DFT results

r2SCAN run on InGa3PNAs2 (Pmm2), 1 + 1 superlattice finished: mean nearest-neighbour (NN) distance of nitrogen for a coordination number of 4 = 2.131 Å